Calculated properties

r2SCAN meta-GGA run on (10-13) ThCoSi surface (space group P6_3/mmc, #194) finished: surface energy per unit area = 1.47 J/m2
r2SCAN with the coupling to phonons run on thulium monosulfide (space group Fm-3m, #225) finished: r2SCAN Sommerfeld coefficient = 3.42 mJ/(mol K²)
r2SCAN meta-GGA run on Mn4AlSi3 (space group R3, #146) finished: magnetization M = 1.13 μB/atom
r2SCAN meta-GGA run on CaGa2AlON3 (space group P3m1) finished: ΔH_f = -1.46 eV/atom
derived from AMSET without the carriers' screening of phonons (r2SCAN's bands fitted to HSE06's, with spin-orbit coupling), and from the phonons' Boltzmann equation (r2SCAN+rVV10) run on spinel CdIn2Se4 (space group Fd-3m), temperature: 300 finished: dimensionless figure of merit at 600 K, optimized over hole concentration, with the phonon thermal conductivity scaled from 300 K = 0.35
r2SCAN+rVV10 run on BaGe2PN5 (space group P2_12_12_1, #19) finished: magnetization M = 0.00 μB/atom
r2SCAN meta-GGA run on LiAsTe2 (space group R-3) finished: bulk elastic modulus = 15 GPa
HSE06+D3 run on TaOI2Br (space group C2/m) finished: magnetization M = 0.00 μB/atom
r2SCAN meta-GGA run on Hf4CoSi (space group P4/mcc, #124) finished: bulk elastic modulus = 139 GPa
r2SCAN+rVV10 run on tin(II) telluride (space group P6_3mc, #186) finished: ΔH_f = -0.09 eV/atom [measured: SnTe (NaCl structure (B1), Fm-3m): formation enthalpy = -0.317 eV/atom (298 K)]
r2SCAN meta-GGA run on (010) TlAgSc2Te4 surface (space group Cmcm, #63) finished: ionization energy = 4.29 eV
r2SCAN meta-GGA run on ZnCrTe2 (space group I-42d, #122) finished: ΔH_f = -0.35 eV/atom
r2SCAN+rVV10 run on (112) Hf2Ge3 surface (space group Pmmn, #59) finished: WF = 4.36 eV
Boltzmann equation in PET-MAD, on a structure that the potential relaxed and DFT didn't run on CsV3Te2O12 (space group P6_3, #173), temperature: 300 finished: ratio of coherences' conductivity κ_C to total lattice thermal conductivity at 300 K (Boltzmann equation, machine-learned force field) = 15.70 %, four-phonon scattering fraction for heat-carrying phonons at 300 K (BTE, MLIP) = 3.3 %, Λ at κ_cum/κ_L = 0.5 (MLP-based phonon BTE, 300 K) = 24.3 nm, phonon thermal conductivity along a at 300 K from the BTE with MLIP force constants = 1.74 W m⁻¹ K⁻¹, MLIP-based phonon thermal conductivity in the b direction at 300 K from Boltzmann transport theory = 1.74 W m⁻¹ K⁻¹, κ_ph ∥ c (300 K, BTE, ML potential) = 1.65 W m⁻¹ K⁻¹
HSE06+D3 run on Sb4Te3Se3 (space group R3m, #160) finished: calculated minimum vertical gap between the valence and conduction bands = 0.24 eV, ρ_calc = 6.60 g/cc, ΔE vs. competing phases = 2 meV atom⁻¹
ensemble Monte Carlo (on r2SCAN's valleys corrected by HSE06, with an input set by hand) run on PbSi2O6 (space group P-31m, #162), bands: hse06, direction: fastest, kelvin: 300, field: 100, length: 50, height: 1.2 (remark: with an input chosen by hand) finished: Monte Carlo electron mobility along the field = 330 cm²/(V s)
r2SCAN meta-GGA run on Sc4O5F2 (space group I4cm) finished: volume = 11.6 Å³/atom
DFT (PBEsol) run on Zn2ZrTiN4 (space group P3m1) finished: volume = 11.3 Å³/atom
r2SCAN+U run on Fe2W3O8 (space group Cc, #9) finished: ΔH_f = -1.81 eV/atom
r2SCAN meta-GGA run on AlSi2C2N (space group R3m, #160) finished: calculated bandgap = 2.77 eV
B3LYP run on NaScTi15O32 (space group Pm, #6) finished: ΔH_f = -3.37 eV/atom
Ziman's formula (on r2SCAN's electron-phonon coupling, with PBEsol's spin-orbit correction) run on Ta3Tc (space group P4/nmm), spin-orbit: if heavy finished: temperature coefficient of the phonon-limited resistivity at 300 K (r2SCAN, with any spin-orbit correction) = 0.361 % per K
rev-vdW-DF2 run on Ca4O3 (space group R-3m, #166) finished: ρ_calc = 2.96 g/cc, ΔE vs. competing phases = 80 meV atom⁻¹, density of states at the Fermi energy = 0.26 per eV per atom
DFT (PBEsol) run on ScMg3B8 (space group P6/mmm, #191) finished: smallest principal value of the phonon-limited resistivity tensor at 300 K = 7.27 micro-ohm cm, ratio of the resistivity along the least conductive direction to that along the most conductive = 1.42, electron-phonon resistivity at 77 K in the Ziman approximation = 0.20 micro-ohm cm, phonon-limited TCR at 300 K = 0.624 % per K, electron mean free time in the Drude model at 300 K = 26.0 fs, plasma frequency (PBEsol) = 4.55 eV